Computed values

With PBEsol, we obtain for BaPbH6 (R-3m, No. 166) (at a pressure of 16 GPa) a volumetric strain of -23.43 %.

With PBE, we obtain for MgRuP2 (R3m, No. 160) (at a pressure of 2 GPa) a volumetric strain of -2.309 %.

With PBEsol, we obtain for GeSb2Se4 (I-4m2, No. 119) (at a pressure of 4 GPa) a volumetric strain of -5.907 %.

Calculations on BaSrZr2S6 (P-6m2, No. 187) (at a pressure of 2 GPa) with PBE yield a volumetric strain of -4.227 %.

With PBEsol, we obtain for HZO (HfZrO4) (Pc, No. 7) (at a pressure of 10 GPa) a volumetric strain of -6.063 %.

With PBE+D3(BJ), we obtain for rhombohedral Bi2Se3 (R-3m) (at 1.5 GPa) a volumetric strain of -3.304 %.

With PBEsol, we obtain for Ni2AsSb (P-6m2, No. 187) (at a pressure of 8 GPa) a volumetric strain of -4.909 %.

With PBE, we obtain for R-phase bismuth ferrite (at a pressure of 10 GPa) a volumetric strain of -8.061 %.

Calculations on Sr2VSnS6 (P-3m1) (at 4.5 GPa) with PBEsol yield a volumetric strain of -8.378 %.

With PBEsol, we obtain for HfNbNi2 (P4/mmm, No. 123) (at a pressure of 6 GPa) a volumetric strain of -2.980 %.

With PBE, we obtain for InAlSe3 (R-3c, No. 167) (at a pressure of 8 GPa) a volumetric strain of -10.62 %.

With LDA, we obtain for Pb3AsPO8 (R3m) (at 2 GPa) a volumetric strain of -1.960 %.

Calculations on Ni2RuCuAl2 (P-4m2) (at 5 GPa) with PBEsol yield a volumetric strain of -3.289 %.

Calculations on Ag2CuIn (P3m1, No. 156) (at a pressure of 2 GPa) with r2SCAN yield a volumetric strain of -2.314 %.

Calculations on TaVO5 (I4mm, No. 107) (at a pressure of 10 GPa) with PBEsol yield a volumetric strain of -6.369 %.

With PBE, we obtain for CoNi7Si4 (P-3m1, No. 164) (at a pressure of 5 GPa) a volumetric strain of -2.303 %.